Calculated properties

Task: estimate the r2SCAN+rVV10 result for C5H6FN3O3 in P21/m.
Answer: K/G 2.51, longitudinal wave velocity 4.04 km/s, transverse speed of sound 2.06 km/s, average elastic wave velocity vm 2.31 km/s, Debye temp. 328 K and minimum lattice thermal conductivity κ_min 1.0 W m-1 K-1